Computed values

When NaLaTaMoO6 in P21 is calculated with r2SCAN, the magnetic moment per atom is 0.0 μB/atom. We ran r2SCAN+rVV10 on LaAl$_{3}$Te$_{6}$ in Cc, no. 9 and found that its magnetic moment per atom is 0.0 μB/atom. We ran r2SCAN+rVV10 on HgZn2O3 in C2/c and found that its magnetic moment per atom is 0.0 μB/atom. We ran r2SCAN+rVV10 on Ni2Sb2Se5 in C2/m and found that its magnetic moment per atom is 0.0 μB/atom. When TiAu$_{4}$ in I4/m, no. 87 is calculated with r2SCAN, the magnetic moment per atom is 0.0 μB/atom. When Bi$_{2}$IrO$_{6}$ in R$\bar{3}$, no. 148 is calculated with r2SCAN, the magnetic moment per atom is 0.0 μB/atom. When Pt$_{2}$Au$_{2}$ZrO$_{5}$ in P$\bar{3}$m1, no. 164 is calculated with r2SCAN (remark: the magnetic order is undecided), the magnetic moment per atom is 0.0 μB/atom. When Ag2IrWO6 in P2/m is calculated with r2SCAN (remark: the magnetic order is undecided), the magnetic moment per atom is 0.0 μB/atom.